Within r²SCAN, Sr₄CrFeO₆ (C2/m, no. 12) ([001] axis strained uniaxially by +0.8%) is found to have a longest Sr bond length in the first coordination shell of 2.655 Å and an average lateral strain of -0.179 %.